Calculated properties

crystal; method; remark; result
Cr on Mo's site in free-standing monolayer 2H-MoS2; HSE06; "a hybrid suits the metal reservoir poorly; a lower bound, as the guest's own compounds aren't counted; not checked against measurements"; "neutral dopant formation energy in Mo-rich conditions with bcc Cr as the dopant reference 1.83 eV; neutral dopant formation energy in S-rich conditions with bcc Cr as the dopant reference -1.09 eV"
B interstitial inside the layer of free-standing monolayer 2H-WSe2; r2SCAN+rVV10; "the same atoms are lower as another defect; not checked against measurements"; neutral-defect formation energy with μ_B from α-B 3.02 eV
substitutional Au on the Te site in freestanding 2H-MoTe2 monolayer; HSE06; not checked against measurements; formation energy when neutral (from fcc Au and solid Te) 2.41 eV
Nb on W's site in free-standing monolayer WS2 (2H) under 2% biaxial tension; rev-vdW-DF2; "a lower bound, as the guest's own compounds aren't counted; not checked against measurements"; "neutral dopant formation energy in W-rich conditions with bcc Nb as the dopant reference -0.77 eV; neutral dopant formation energy in S-rich conditions with bcc Nb as the dopant reference -3.23 eV"
NH on Se's site in free-standing monolayer InSe; HSE06; "a lower bound, as the guest's own compounds aren't counted; not checked against measurements"; "formation energy in the neutral charge state in the In-rich limit, with N and H referenced to gas-phase N2 and H2, respectively -0.29 eV; formation energy in the neutral charge state in the Se-rich limit, with N and H referenced to gas-phase N2 and H2, respectively 1.00 eV"
OH on N's site in free-standing monolayer h-BN; r2SCAN+rVV10; not checked against measurements; formation energy when neutral (from O2 gas, H2 gas and N2 gas) -0.61 eV
Au adatom on free-standing monolayer 2H-MoSe2; HSE06; not checked against measurements; formation energy of the neutral defect relative to bulk fcc Au 2.44 eV